Relaxed structures from a DFT study of Mg on Hf's site next to Ta on Hf's site in HfZrO4 (Pc); polar orthorhombic phase, Hf and Zr in alternate (001) planes

They can include metastable forms, forms that only their symmetry keeps from distorting, and reference structures, such as a clean host or a free molecule. Many lattices were held, and may come from another functional. Learned potentials proposed many of the starting structures, and made any amorphous part.

A supercell with the defect (22 Hf, 1 Mg, 96 O, 1 Ta and 24 Zr atoms, net moment 1 μB), relaxed in HSE06:
144
Lattice="-5.2731 -10.1022 5.0861 -5.25 5.0511 -10.1482 5.2808 -5.0511 -10.1641" pbc="T T T"
Zr -0.118 -1.183 -17.773
O -1.379 -4.864 -16.479
O -1.388 0.169 -16.514
O -0.697 -2.199 -15.96
Hf -2.426 -6.221 -15.215
Hf 0.198 -3.875 -15.232
Hf -2.44 -1.184 -15.234
O -3.814 -5.241 -13.961
O -1.173 -4.883 -13.96
O -3.813 -0.184 -13.963
O -1.185 0.187 -13.984
O -4.565 -7.949 -13.517
O -1.912 -7.233 -13.422
O -4.539 -2.867 -13.42
O 0.744 -2.873 -13.411
O -1.908 -2.191 -13.44
Zr 2.509 -3.885 -12.771
Zr -2.758 -8.93 -12.704
Zr -5.438 -6.233 -12.679
Zr -0.138 -6.237 -12.669
Zr -2.783 -3.866 -12.684
Zr -0.135 -1.159 -12.705
Zr -2.783 1.177 -12.691
O -4.021 -10.286 -11.431
O -1.396 -9.913 -11.418
O -4.043 -5.228 -11.401
O 1.23 -5.17 -11.419
O -1.417 -4.88 -11.391
O 3.833 -4.824 -11.401
O -4.049 -0.17 -11.406
O -1.44 0.152 -11.42
O -3.355 -7.897 -10.93
O -0.71 -7.243 -10.868
O -3.328 -2.851 -10.877
O 1.931 -2.747 -10.879
O -0.634 -2.211 -10.877
O -3.371 2.228 -10.896
O -5.966 -7.245 -10.835
O -5.969 -2.189 -10.849
Hf -2.433 -11.278 -10.163
Hf 2.818 -6.222 -10.157
Hf -5.084 1.178 -10.15
Hf -5.063 -8.924 -10.144
Hf 0.19 -8.924 -10.149
Hf -2.462 -6.252 -10.134
Hf -5.077 -3.882 -10.141
Hf 0.14 -3.911 -10.101
Hf -2.447 -1.177 -10.143
O 4.157 -4.842 -8.953
O -3.811 -10.291 -8.913
O -1.183 -9.941 -8.906
O -3.815 -5.222 -8.88
O 1.475 -5.205 -8.903
O -6.449 -4.87 -8.866
O -1.19 -4.9 -8.869
O -3.821 -0.179 -8.896
O -6.453 0.185 -8.874
O -1.206 0.185 -8.898
O -1.902 -12.296 -8.369
O -4.538 -7.915 -8.373
O 0.723 -7.919 -8.356
O 3.35 -7.208 -8.364
O -1.91 -2.191 -8.366
O -4.547 2.183 -8.354
O -1.92 -7.26 -8.346
O -7.192 -7.233 -8.328
O -4.552 -2.864 -8.344
O 0.69 -2.896 -8.324
O -7.196 -2.174 -8.327
Zr -0.163 -11.268 -7.603
Zr -2.763 -8.971 -7.559
Zr 2.491 -8.912 -7.609
Zr -5.413 -6.262 -7.598
Zr -0.155 -6.264 -7.579
Zr -8.046 -3.86 -7.594
Zr -2.786 -3.863 -7.598
Zr 2.484 -3.823 -7.585
Zr -5.415 -1.185 -7.605
Zr -0.118 -1.166 -7.637
Zr -2.776 1.175 -7.61
O -4.118 -10.211 -6.404
O 1.256 -10.328 -6.331
O -1.341 -9.933 -6.341
O -9.406 -5.152 -6.291
O -4.061 -5.227 -6.324
O 1.214 -5.244 -6.328
O -6.711 -4.892 -6.318
O -1.423 -4.877 -6.323
O -4.038 -0.182 -6.339
O -1.396 0.182 -6.343
O -0.656 -12.44 -5.788
O -3.342 -7.902 -5.788
O 1.911 -7.918 -5.813
O -5.987 -7.267 -5.79
O -0.715 -7.252 -5.781
O -3.361 -2.85 -5.797
O 1.913 -2.866 -5.768
O -6.004 -2.213 -5.805
O -0.72 -2.202 -5.8
O -3.347 2.187 -5.789
O -8.622 -2.902 -5.717
Ta 0.184 -13.947 -5.078
Hf -5.062 -8.957 -5.065
Hf 0.161 -8.966 -5.074
Hf -2.454 -6.237 -5.053
Hf -5.089 -3.875 -5.063
Hf 0.173 -3.882 -5.076
Hf -2.434 -1.185 -5.094
Hf -7.697 -6.253 -5.046
Mg -2.375 -11.206 -4.917
O -3.863 -10.271 -3.801
O -1.172 -9.886 -3.759
O -9.082 -5.223 -3.823
O -3.824 -5.217 -3.803
O -6.448 -4.879 -3.801
O -1.195 -4.866 -3.801
O -3.823 -0.187 -3.827
O -1.195 0.179 -3.815
O -4.551 -7.906 -3.27
O -7.195 -7.227 -3.257
O -1.934 -7.222 -3.254
O -4.566 -2.863 -3.27
O 0.689 -2.871 -3.273
O -1.936 -2.166 -3.271
O -1.911 -12.288 -3.157
Zr -2.789 -8.953 -2.557
Zr -5.401 -6.244 -2.523
Zr -0.159 -6.25 -2.531
Zr -2.786 -3.863 -2.53
Zr -0.166 -1.2 -2.536
O -4.038 -10.29 -1.233
O -1.415 -9.919 -1.233
O -4.046 -5.221 -1.246
O -1.426 -4.861 -1.245
O -3.356 -7.905 -0.711
O -5.984 -7.25 -0.721
O -3.373 -2.825 -0.732
O -0.739 -2.188 -0.731
Hf -2.45 -11.281 0.02
Hf -5.069 -8.913 0.017
Hf -2.461 -6.233 0.01
O -3.831 -10.29 1.301
O -3.838 -5.223 1.276
O -4.555 -7.914 1.815
